Calculated properties

PET-OMat-S (machine-learned potential) run on EuNi2In2 (C2/m, #12) finished: K_0 = 62 GPa
DFT-PBEsol run on CrPt5P (P4/mmm, #123), ferromagnetic (001) sheets with alternating magnetization finished: density of states N(E) averaged over approximately E_F ± 0.4 eV = 0.776 states/eV per atom, largest on-site spin moment = 2.809 Bohr magnetons, energy relative to the FM-initialized state = 39.35 meV per Cr atom
PBEsol+DMFT run on TcPdO4 (P2_1/c, #14), -1.5% (001) biaxial strain finished: largest lasting magnetic moment of any d shell in the paramagnetic regime = 0.588 Bohr magnetons, largest equal-time local magnetic moment of any d shell = 1.801 Bohr magnetons, mass enhancement m*/m = 1.538
mBEEF run on cubic Laves phase YCo2 (Fd-3m, #227) finished: magnetic moment = 0.60 μB/atom [experimental value: YCo2 (amorphous): saturation moment per atom 1.07 μB (approximate, moment per Co atom)]
SevenNet-0 (machine-learned potential) run on TaW4Ru4 (I4/mmm, #139) finished: K_0 = 301 GPa
r²SCAN+rVV10 run on GeIn4STe6 (P-3m1, #164), under biaxial strain of -3% in the (0001) plane, other dimensions fixed finished: mean nearest-neighbor separation = 2.847 Å, minimum first-shell distance around Ge = 2.901 Å, longest center-to-vertex distance in the Ge coordination polyhedron = 2.901 Å
DFT-PBEsol run on CoCu (P-3m1, #164), 15 GPa finished: lattice constant a = 2.425 Å, c lattice constant = 11.96 Å, calculated density = 10.01 g/cm³, mean nearest-neighbor separation = 2.403 Å, minimum first-shell distance around Co = 2.381 Å, longest center-to-vertex distance in the Co coordination polyhedron = 2.462 Å
DFT-PBEsol run on Ru2CoNiSi4 (Cmmm, #65), +1% (010) biaxial strain finished: E(ε) − E(0) = 1.888 meV atom⁻¹, mean in-plane stress (negative in compression) = 2.708 GPa
PET-OMat-S+D3(BJ) (machine-learned potential) run on half-Heusler TiNiPb (remark: without LO-TO splitting) finished: top zone-centre optical mode = 239 cm⁻¹
DFT-r2SCAN run on Y6Ga3O2 (I4/mmm, #139) finished: density of states N(E) averaged over approximately E_F ± 0.4 eV = 0.353 states/eV per atom, Hill shear modulus = 41.75 GPa, VRH-averaged elastic modulus E = 106.3 GPa, elastic stiffness coefficient c11 = 138.0 GPa, elastic stiffness coefficient c12 = 61.01 GPa, elastic stiffness coefficient c13 = 42.98 GPa
r²SCAN+rVV10 run on Pb2Zn2SeTe3 (P3m1, #156) finished: average electron effective mass = 0.41 m0
DFT-r2SCAN run on In5GaNAs5 (Cm, #8), 4 GPa finished: atomic volume = 23.7 Å^3/atom